DFT results

Task: estimate the SevenNet-l3i5 (machine-learned potential) result for Ag8Cu (P-3m1).
Answer: bulk modulus 96 GPa

Task: estimate the Stillinger-Weber (force field) result for Zn6SSe2Te3 (Pm).
Answer: bulk modulus 79 GPa

Q: What does PET-MAD-S 1.6 (machine-learned potential) give for Rb2MgZnF6 (Fm-3m) (on the lattice of Rb2MgCdF6)?
A: The bulk modulus is 49 GPa.

Task: estimate the PET-OMAD-S (machine-learned potential) result for CdCN2 (I-42d).
Answer: bulk modulus 51 GPa

Q: What does PET-MAD-S 1.6 (machine-learned potential) give for Ti2Se (P63/mmc)?
A: The bulk modulus is 114 GPa.

Task: estimate the SevenNet-0 (machine-learned potential) result for LaCdIn5 (P4/mmm).
Answer: bulk modulus 38 GPa

Task: estimate the MACE-MPA-0 (machine-learned potential) result for La4Co2Cu (R-3m).
Answer: bulk modulus 51 GPa

Q: What does DFT (PBEsol) give for CdZn3Te4 (P-4m2)?
A: The bulk modulus is 48 GPa.